Compound & Symmetry & Case & Theory & Remark & Result & experimental value \\
\hline
Mg4Zn4S5Se3 & P3m1 & neutral Zn vacancy (site 1 of 4), 48-atom cell & PBEsol & doubtful & total magnetization of the cell 0.221 μB; largest local magnetic moment (spin contribution) 0.118 μB & - \\
monoclinic Cd3Sn2PbAs3Sb3 & Cm & - & PET-OMat-S (machine-learned potential) & - & shear sound speed (polycrystalline) 1.534 km s⁻¹; elastic-constant Debye temperature TD 159.2 K & - \\
HfZrTiPdNi3As4 & P1 & P substituting for As (5-fold site), 1 in 12 & r²SCAN & - & energy of substitution -0.5 eV & - \\
trigonal SrFeO6I & P312 & (11-20) slab, 10.4 Å thick layer & HSE06 & not the ground state; doubtful: two programs disagree under PBEsol & surface energy 1.3 J/m2 & - \\
Ti3IrCo2 & P-3m1 & (10-10) surface, 3.7 Å film & vdW-DF-cx & - & net spin moment 0.0 Bohr magnetons per atom & - \\
tetragonal Y-Ru-Ir compound Y5RuIr4 & P4/mmm & (101) slab, 13.3 Å thick layer & GAM & - & workfunction 3.3 eV & - \\
trigonal Th2N2Se & P-3m1 & (11-20) slab, 6.0 Å thick layer & HSE06 & - & electron affinity χ 2.2 eV & - \\
orthorhombic AgInSe2 & - & (010) slab, 17.1 Å thick layer & optB86b-vdW & - & ionization potential (IP) 5.6 eV & - \\
orthorhombic Hf3Zr3CN5 & Pmm2 & As_N center (site 3 of 5), on 1 of 10 sublattice sites & r²SCAN & doubtful & energy of substitution 4.5 eV & - \\
rock-salt NpTe & - & (110) slab, 8.6 Å thick layer & PBEsol & - & density of states within about 0.2 eV of the Fermi energy 4.289 states/eV per atom; spin polarisation in the vicinity of the Fermi level 91.25 %; largest local magnetic moment (spin contribution) 4.051 μB & - \\
Nb2MoWSe8 & Pmm2 & - & BEEF-vdW & - & volume 23 Å^3/atom & - \\
monoclinic scandium vanadium carbide Sc2VC2 & C2/c & - & AM05 & - & density of states within about 0.2 eV of the Fermi energy 0.575 states/eV per atom & - \\
rhombohedral chromium gallium nitride Cr2GaN & R3m & (11-20) slab, 5.7 Å thick layer & PET-OMat-S (machine-learned potential) & - & surface energy 1.7 J/m2 & - \\
orthorhombic vanadium oxide VO2 & Cmcm & (100) slab, 8.4 Å thick layer & HSE06 & - & largest local magnetic moment (spin contribution) 1.596 μB & - \\
tetragonal Ti-Co-Cu compound Ti5Co4Cu & P4/mmm & (110) slab, 4.1 Å thick layer & EAM (force field) & - & surface energy 1.7 J/m2 & - \\
monoclinic Ni-Zn-Sn compound Ni2ZnSn4 & C2/m & - & HSE06 & - & density of states within about 0.4 eV of the Fermi energy 0.298 states/eV per atom & - \\
orthorhombic Zr-Ti-Ni compound Zr3TiNi8 & Immm & - & PET-OMat-S (machine-learned potential) & - & polycrystalline shear modulus in the Voigt-Reuss-Hill approximation 39.09 GPa; VRH Young's modulus 107.9 GPa; max. Γ phonon freq. (computed cell) 247.9 cm^-1; Poisson's ratio (Voigt–Reuss–Hill average) 0.380; polycrystalline longitudinal elastic wave velocity vl 5.068 km s⁻¹; shear sound speed (polycrystalline) 2.233 km s⁻¹ & - \\
cubic Mn-Co-Sn compound Mn2CoSn & F-43m & (110) slab, 6.3 Å thick layer & PBEsol+DMFT & - & highest long-lived on-site d-electron moment in the paramagnetic (PM) phase 3.597 μB; maximum short-time (τ = 0) d-shell moment 3.734 μB & - \\
orthorhombic Ru-Rh-Al compound RuRh5Al6 & Immm & (001) slab, 18.9 Å thick layer & MGGAC & - & workfunction 4.8 eV & - \\
OII-HfO2 & - & - & DD-PBE0 & - & computed largest Eg near the Fermi energy 5.156 eV; computed HOMO-LUMO gap 5.156 eV & HfO2 (phase not stated): band gap = 5.78 eV \\
trigonal Y3PdNiCuAl3 & P3 & Vac_Y^0 center, 27-atom supercell & r²SCAN & - & average outward breathing displacement of the defect's nearest neighbours -0.044 Å; maximum displacement of a host atom from its unrelaxed position 0.121 Å & - \\
monoclinic Ba2SiSe5 & Cm & - & HISS & - & computed largest Eg near the Fermi energy 2.262 eV; computed HOMO-LUMO gap 2.262 eV & - \\
triclinic LaTiNO2 & P1 & As_O center (site 6 of 8), As doping level: 12.5% & r²SCAN & - & unit-cell parameter a 5.756 Å; b lattice parameter 5.722 Å; c-axis length 8.179 Å; average distance from the impurity site to the 2 nearest atoms 2.433 Å; volumetric strain based on volume per atom 9.039 % & - \\
Mg-Ti-Mo compound MgTi2Mo & - & (110) slab, roughly 9 angstroms thick, using the ordered phase's crystallographic axes & PBEsol & - & density of states within about 0.2 eV of the Fermi energy 1.220 states/eV per atom & - \\